First-principles data

[optB88-vdW] C10H14O4Pt (P-1): calculated lowest direct band-gap energy E_dir = 2.430 eV
[HSE06] AuCa₂ClO₂ (R-3m), +2% biaxial strain in the (0001) plane, other dimensions held: calculated lowest direct band-gap energy E_dir = 4.134 eV, E(ε) − E(0) = 6.902 meV per atom, average in-plane normal stress (+ tensile, − compressive) = 2.782 GPa